We ran PBEsol on hexagonal La3TiSb5 [No. 193] (r2SCAN-relaxed structure) (remark: without dispersion, so weakly bound layers or chains may lie too far apart) and found that its ballistic conductance per unit area across the (0001) plane is 0.304 ×10¹⁵ S/m², its ballistic conductance per unit area across the (10-10) plane is 0.140 ×10¹⁵ S/m², its ballistic conductance per unit area across the (11-20) plane is 0.142 ×10¹⁵ S/m² and its ballistic conductance per unit area across the (10-11) plane is 0.275 ×10¹⁵ S/m².

When a Cl atom (bonded to Si of the surface; one of 3 alike) of reacted InCl3 (split into In (on Ni) and 3 × Cl (on Si)) on bare NiSi(010), in the setting Pnma, whose b is the shortest axis (coverage 0.89 per nm²) is calculated with r2SCAN+rVV10 (remark: the thin slab distorts; the surface is metastable, as it has a lower form; other products may be lower), the interatomic distance of the Cl-Si bond (adsorbate to substrate) is 2.13 Å and the height above the topmost non-hydrogen atom of the adsorbate-free surface is 2.1 Å.

When a dangling bond of N3≡Ga• type near the SiO2 interface with both polar faces of GaN (Ga-face GaN(0001)/SiO2, interface no. 1, 0.7 Å on the GaN side) is calculated with HSE06 (remark: one site in one model; this method failed its lab check on Si and SiC), the effective correlation energy U_eff at charge state 0 is 0.76 eV.

We ran PBEsol on HSE06 geometries on a substitutional Re impurity (Re_Si) in diamond cubic silicon [No. 227] (charge 0, spin 1/2, about D2d symmetry, nucleus: Si with 4 Si at 2.35 to 2.36 Å, 4.52 Å from the atom with the most spin, mean of 4 alike) (remark: another electronic state than HSE06's; not a gapped ground state in this method; the isotropic part lacks core polarization) and found that its Si-29 contact hyperfine constant is 0.10 MHz and its anisotropic part b of the silicon-29 hyperfine interaction (where A∥ = a + 2b) is 0.07 MHz.

We ran B3LYP-D4/C-PCM on the second intermediate in the aqueous cleavage of the Si-Si bond of SiH2(SiH3)-SiH3 (a cluster model of silicon) by F⁻ with NH4⁺ (3 further explicit waters, etchant at 1 mol/L, its parts already together, associative path; at this point: with the bond broken and a new group on the center) and found that its interatomic distance r(Si-Si) for the bond to the departing group is 3.999 Å, its silicon–fluorine distance in the new bond is 1.663 Å and its ∠(new ligand–central atom–leaving group) is 94 deg.

When a C atom (bonded to 3 H and C; one of 3 alike) of intact adsorbed tBuCOOH on Ru(0001) with a quarter monolayer of atomic oxygen adsorbed at hcp hollows in a (2×2) arrangement (surface concentration Γ = 0.99 nm⁻²) is calculated with r2SCAN on r2SCAN+rVV10 geometries, the net Bader charge of the carbon atom in the ground state is -0.01 e and the initial-state ΔBE(C 1s) range across like atoms (max − min) is 0.23 eV.

We ran LC-ωPBE-D3(BJ)/SMD//B3LYP-D4 on HF-mediated Si–O bond hydrolysis in Si(OSiH3)2(OH)–OSiH3 (SiO2 cluster model) in water (3 added explicit waters, c(etchant) = 1 mol/L, along the associative path) (remark: this method missed its lab check) and found that its G(reactant complex) − G(separated reactants) at 25 °C is 29.3 kJ/mol, its ΔG‡(TS1) vs. separated reactants (Si–O formation, 25 °C) is 67.4 kJ/mol, its relative Gibbs energy of the intermediate adduct (25 °C, separated reactants taken as zero) is 62.5 kJ/mol, its G_rel of the second TS (Si–O bond rupture with 2 H transfers, 25 °C, isolated reactants = 0) is 83.2 kJ/mol and its G(product complex) − G(separated reactants) at 25 °C is 40.7 kJ/mol.

When the reaction SiHOC(CH3)(CHC(CH3)(O))* → SiOC(CH3)(CHC(CH3)(O))* + H* on MnP-type RhSi(011) is calculated with non-spin-polarized r2SCAN+rVV10//rev-vdW-DF2 (remark: the same calculation in rev-vdW-DF2 missed its lab check; these minima needn't be the lowest), the forward activation energy from the local minimum immediately preceding the transition state is 0.145 eV and the reverse reaction barrier, E_b,rev, from the minimum reached by downhill relaxation from the TS to the product side is 0.018 eV.

We ran HSE06 on r2SCAN geometries on a Zn atom (bonded to 5 O; to 4 O without the defect; 3.38 Å from the defect) at interstitial H (charge -1; as a hydroxyl; nearest metals Zn at 2.2 Å, Zn at 2.3 Å, In at 2.5 Å, Zn at 2.7 Å and Zn at 2.9 Å) in amorphous 1:1:4 indium-gallium-zinc oxide (remark: such values missed their lab check; a learned potential made the glass; metals trap two of the electrons, and in HSE06 such forms are almost never as stable as charge +1; includes a lasting rearrangement of the glass) and found that its ⁶⁷Zn quadrupolar coupling constant C_Q is -12.3 MHz.

We ran rev-vdW-DF2 on HCHO* → CH2* + O* on W(110) (remark: this method missed its lab check) and found that its activation energy from the adsorbed reactant is 0.31 eV and its apparent activation energy relative to the gas-phase reactant is -2.17 eV.

When SF4(ads) on Si0.5Ge0.5(100)-(2×1)-H, with two H per dimer, one on each atom (adsorbed without dissociation, 0.82/nm²) is calculated with r2SCAN+rVV10 (remark: one random arrangement of the alloy; at best metastable, as a reacted form is lower in r2SCAN+rVV10), the surface distortion energy is 0.01 eV, the adsorbate distortion energy is 0.01 eV, the interaction energy between the deformed adsorbate and the deformed surface is -0.33 eV, the E_ads,nl (nonlocal dispersion part of the adsorption energy) is -0.20 eV, the ΔZPE_ads is 0.01 eV and the highest harmonic wavenumber of the adsorbate is 841 cm-1.

We ran r2SCAN-D4//ωB97X-D3(BJ) on the gas-phase dissociation MePO3H2 → CH3P(O)OH + OH (parent molecule: methylphosphonic acid) (remark: not checked against measurements) and found that its 0 K bond dissociation energy is 4.85 eV.

When a surface Al atom (bonded to 6 Ru and 2 Al, and to Cl and Mo of the adsorbate; level with the adsorbate-free surface's top heavy atom) beside reacted MoCl5 (split into Cl4Mo (on Al and Ru) and Cl (on Al and Ru)) on clean RuAl(110) surface (surface concentration Γ = 1.00 nm⁻²) is calculated with r2SCAN ΔSCF on r2SCAN+rVV10 geometries (remark: its lab check passed, but had no case like this; its calibration, in a metal, may not carry over; other products may be lower), the E_B(Al 2p3/2) (E_F = 0, calibrated to one experimental line) is 72.23 eV.

We ran r2SCAN on an In atom (bonded to 5 O at 2.09 to 2.18 Å) in amorphous In-Ga-Zn oxide (In:Ga:Zn = 5:1:3) (defect-free, quenched sample 3) (remark: such values missed their lab check, which had only other elements; a learned potential made the glass) and found that its C_Q (e²qQ/h) of ¹¹⁵In is 253 MHz and its quadrupolar asymmetry is 0.86.

When the band of the N-H stretch of weakly hydrogen-bonded NH bonded to two Si (one mode per cell) at the reacting site before the step N-H* + Hf(NEtMe)4 → N-Hf(NEtMe)3* + HNEtMe on β-Si3N4(0001) with 6.0 NH2 and 6.0 NH per nm² (1.5 nm² cell) is calculated with r2SCAN+rVV10, the mean length of the bonds involved in the stretch is 1.021 Å, the axial component of the bond's Cartesian interatomic force constant is 38.2 eV/Å² and the H···N H-bond distance is 2.24 Å.

When H-atom loss on electron ionization of gaseous H2NO (products: HNO⁺ + H + 2 e⁻) is calculated with CCSD(T)//ωB97X-D3(BJ) (remark: not checked against measurements), the thermochemical onset at 0 K is 12.75 eV.